Simulation summary

free-standing (-101) slab of monoclinic (P21/c) HfO2 with 8 cation layers, each surface carrying 5 added H2O per 35 Å² by r2SCAN+rVV10 (remark: not checked against measurements; some molecules are loosely bound and turn easily; sensitive to the arrangement of H) => percentage change from bulk in the separation of cation layers 7 and 8 (labelled from the surface whose vacuum level is higher) -4.6 %
amorphous InGaZnO_x (In/Ga/Zn molar ratio 10/1/1), In atom (bonded to 6 O at 2.12 to 2.41 Å), undefected host, quenched structure no. 3 by r2SCAN (remark: such values missed their lab check, which had only other elements; a learned potential made the glass) => quadrupole coupling constant C_Q of ¹¹⁵In -227 MHz, electric field gradient asymmetry parameter 0.59
F on O's site in amorphous In-Zn oxide (In:Zn = 5:1), at an O site originally bonded to In at 2.10 Å, In at 2.11 Å, In at 2.15 Å by DD-PBE0 (remark: a learned potential made the glass; not checked against measurements; one site in one model; may include the glass's own relaxation; the ion has left its site, so it's more like an interstitial near a neutral vacancy) => (+1/−1) thermodynamic transition level below the conduction band edge -1.04 eV
boron carbide (Cm, monoclinic), interstitial Zn, Δμi = 0 for all elements, relative to the elemental phases by rev-vdW-DF2 with HSE06 band edges (remark: a lower state may be missing; not checked against measurements) => midgap formation energy 5.62 eV, defect charge state q (EF at midgap) 2 e
bare amorphous InGaZnO4, C atom (in C2H5; bonded to 3 H and C) of reacted InEt3 (split into C4H10In (on O) and C2H5 (on In)), coverage 0.86 per nm² by r2SCAN ΔSCF on r2SCAN+rVV10 geometries (remark: not checked against measurements; one small patch, and a learned potential made the glass; other products may be lower) => core-level C 1s binding-energy shift (relative to C bonded to 3 H and C in gaseous InEt3) 0.58 eV, initial-state part of the C 1s shift (relative to C bonded to 3 H and C in gaseous InEt3) 1.83 eV, final-state (screening) part of the C 1s shift (relative to C bonded to 3 H and C in gaseous InEt3) -1.25 eV
bare Cu(111), ordered monolayer of the amine C6H7N (R-NH2 → RNH2*, R = phenyl), 4.55 molecules per nm², 2 per cell by r2SCAN+rVV10 on rev-vdW-DF2 geometries (remark: this kind of calculation missed its lab check; such changes were mostly too negative; not every molecule is bonded to the surface) => work function difference (coated minus uncoated) -1.47 eV
the Hf adatom on Al-terminated D022 Al3Hf(101), ideal cut, lowest-energy termination by PBEsol + transition-state theory with r2SCAN vibrations (remark: the same calculation in r2SCAN missed its lab check on pure metals' adatoms; its lowest form is Hf on Al's site plus Al adatom) => log10 of the surface-defect hopping diffusivity in cm²/s at 300 °C, parallel to [010] -11.7, log₁₀ δD (surface mass transport, cm³/s, 100 °C, along [010], stoichiometric) -43.6, log₁₀ δD (surface mass transport, cm³/s, 300 °C, along [010], stoichiometric) -32.2, log₁₀ δD (surface mass transport, cm³/s, 400 °C, along [010], stoichiometric) -29.0
amorphous InGaZnO_x (In/Ga/Zn molar ratio 1/1/2), O atom (bonded to 2 Ga and 1 Zn; 2.60 Å from the defect) at an O vacancy (charge 0; the missing O was bonded to 2 In and 1 Ga; nearest metals In at 2.0 Å, In at 2.4 Å, Ga at 2.6 Å, Zn at 3.1 Å and In at 3.8 Å) by LAK on r2SCAN geometries (remark: such values missed their lab check; a learned potential made the glass) => ¹⁷O C_Q 4.78 MHz
reaction Si2H6* → 2 SiH3* on Si-terminated C54-TiSi2(111) precovered with 4.4 CH3CH(CH3)O per nm², 1.36 nm² of surface per periodic cell by harmonic transition-state theory on RPBE//rev-vdW-DF2 (remark: the layer has a lower arrangement that the search missed; the surface itself rearranges; counts from the reactant's rearranged layer; the top may be too high, as its layer is in a higher form than the reactant's; the search may have missed a lower arrangement of the layer; only an estimate, as no saddle converged) => log10 of the unblocked reaction probability per gas-surface encounter at 300 °C (no blocking by the layer) -26.0
bare (0001)-oriented Ru, band of the C-N stretch of NH bonded to C and Ru (mixed with the bend of CH bonded to two C and Ru; one mode per cell) at the reacting site after the step aniline → NHPh* + H* (aniline dissociates at a bond to H), cell covering 1.0 square nanometres by rev-vdW-DF2 (remark: not checked against measurements; the product may have lower forms) => surface-normal component of the infrared intensity per cell 0.8 km/mol
CH3CHCH* → CH3CCH* + H* on Rh(211) by optB88-vdW//rev-vdW-DF2 (remark: not checked against measurements) => energy of reaction with all species adsorbed separately -0.39 eV
β-silicon nitride, Si-site Au, charge +1, spin 1, about C1 symmetry, nucleus: Si with 4 N at 1.69 to 1.77 Å, 3.3 Å from the atom with the most spin by DD-PBE0 on HSE06 geometries => local spin population from Voronoi analysis 0.009 electrons
MoOCl_ads → MoCl_ads + O_ads on silicon-terminated Mo5Si3(110) by harmonic transition-state theory on RPBE//rev-vdW-DF2 (remark: the saddle has no imaginary mode on a rigid slab) => log10 k_fwd (s⁻¹) at 200 °C 13.0, log10 k_fwd (s⁻¹) at 300 °C 13.1, log10 k_fwd (s⁻¹) at 400 °C 13.1, lg(k_rev/s⁻¹) at 300 °C, site-normalised, unit coverages 7.7
copper phosphide CuP10 (P-1, triclinic) by optB88-vdW//rev-vdW-DF2 (remark: not checked against measurements) => formation energy from the elements (from solid Cu and black phosphorus) -0.1 eV/atom
gas-phase reaction cyclo[C(CH2CH3)CH2CH2CH2CH] → cyclo[C(CH2)CH2CH2CH2CH] + CH3 by optB88-vdW//PBE0-D3(BJ) => reaction enthalpy at 298 K 292.5 kJ/mol
the reaction CH3I* → CH3* + I* on Co(0001) by RPBE//rev-vdW-DF2 => activation energy from the adsorbed reactant 0.36 eV, transition-state energy referenced to the vapor-phase reactant 0.21 eV
LaF3 surface with (0001) orientation, ligand transfer F* + Hacac → acac* + HF, which hands acac to a top La atom (originally bonded to 9 F), simulation cell with a 1.33 nm² cross-section parallel to the surface by r2SCAN+rVV10 (remark: this method missed its lab check on barriers; a higher saddle may lie on the way; a lower path may exist; other bonds change too; the product has a lower form) => overall barrier including desorption (largest rise from any state to a later one) 1.71 eV
silicon, interstitial Zr, most stable configuration of each charge state by HSE06 (remark: the spin is unsure) => (+1/0) thermodynamic transition level above the valence band edge 0.85 eV, rate of change with pressure of ET − EV for the (+1/0) level -17 meV/GPa, ∂(E_CBM − ε(+1/0))/∂P -1 meV/GPa [experiment: Si (Fd-3m): defect level below the conduction band = 0.42 eV (single crystal, for Zr, donor, interstitial, DLTS)]
O-covered Mo(110) (0.50 ML, threefold sites, 2×1), reacted HCl (split into Cl (on Mo) and H (on Mo)), adsorbed at an areal density of 0.89/nm² by r2SCAN on r2SCAN+rVV10 geometries (remark: other products may be lower) => electron work function (EWF) with adsorbate 5.20 eV
gaseous Ti(OiPr)2⁻, doublet, anion of: diisopropoxotitanium by ωB97X-D3(BJ) => distance from the titanium centre to a ligand oxygen atom 1.850 Å, angle between two Ti–O bonds 179 degrees
Σ51 (117)[1-10] symmetric tilt grain boundary in CsCl-type RuAl by PBEsol (remark: not checked against measurements) => work of separation, W_sep 4.13 J/m²
brookite TiO2 with 4 Y for Ti and 2 O vacancies in 8 formula units, lowest arrangement found, stress-free, space group P21/c by r2SCAN+rVV10 (remark: not checked against measurements; the brookite cell is probably only metastable; the brookite cell is partly reconstructed; the brookite cell's phonons weren't tested) => average bond length dav of Y 2.303 Å, ECN of Y 6.5, average bond length dav of Ti 1.811 Å, ECN of Ti 3.9
free pair of neutral phosphorus and ruthenium atoms, spin treatment: unrestricted, state: lowest found by scalar-relativistic r2SCAN => net unpaired electron count at an internuclear distance of 0.5 Å 3, net unpaired electron count at an internuclear distance of 0.6 Å 3, net unpaired electron count at an internuclear distance of 0.7 Å 3, net unpaired electron count at an internuclear distance of 0.8 Å 3, net unpaired electron count at an internuclear distance of 0.9 Å 3, net unpaired electron count at an internuclear distance of 1 Å 1
alpha-cristobalite SiO2 (101) (fluorine coverage: 4.9 atoms/nm²), recoil ejection of O from the surface, 1.63 nm² slab at 0 K, O launched at 11.92 eV along the outward normal from 1.42 Å below the top atom, 2 bonds to substrate Si, single run by r2SCAN molecular dynamics => oxygen height increase Δh at 4.61 fs 0.54 Å, oxygen height increase Δh at 10.01 fs 1.07 Å, oxygen height increase Δh at 17.61 fs 1.58 Å, oxygen height increase Δh at 26.79 fs 2.02 Å, oxygen height increase Δh at 41.49 fs 2.54 Å, oxygen height increase Δh at 62.49 fs 3.02 Å